formula & symmetry & functional & result \\
\hline
V$_2$Nb$_2$TiB$_6$ & No. 65 & r2SCAN & L* 76; CIE 1976 a* coordinate 1; CIELAB b* 3; chroma C* 3 \\
InNa$_2$RbF$_6$ & No. 146 & r2SCAN & E$_{form}$ -2.93 eV per atom \\
CaNpCl6 & C2/m & r2SCAN+rVV10 & conduction-band mass along the layers 7.2 mₑ; electron DOS mass m$_{de}$ 14 mₑ; conduction band effective density of states N$_c$ at 300 K 1.3e+21 cm⁻³; spacing of the two lowest conduction bands in the spin channel of the CBM 0.00 eV; density of states effective mass of holes 24 mₑ; N$_V$ (300 K) 2.9e+21 cm⁻³ \\
VW4Se10 & R3m & r2SCAN+rVV10 & volume scaling exponent of the magnetic moment 0.57; B 36.5 GPa \\
DyGdBr$_6$ & No. 5 & r2SCAN+rVV10 & out-of-plane hole effective mass (⊥ ab) 0.68 mₑ; hole mass along the a-axis 3.2 mₑ; effective hole mass parallel to b 4.5 mₑ \\
VNb & No. 221 & r2SCAN & mean atomic volume 16.1 Å3/atom \\
ReScSr$_2$O$_6$ & No. 14 & r2SCAN & conduction-band effective mass 22° off the bc-plane normal 1.5 mₑ; electron m* (∥ b) 4.1 mₑ; effective mass m$_n$* for electrons 2° away from [10−1] 14 mₑ \\
In$_3$PdIr$_2$Mg$_3$ & No. 189 & r2SCAN & shortest Ir–In distance 2.74 Å; shortest Pd–In distance 2.74 Å; shortest Mg–Ir distance 2.86 Å \\